[SevenNet-l3i5 (machine-learned potential)] InSbSe4 in P-1, #2: formation energy from the elements = -0.3 eV per atom